r²SCAN+rVV10 gives Zn(HSeO3)2·4H2O [C2/c] a me* of 4.20 mₑ.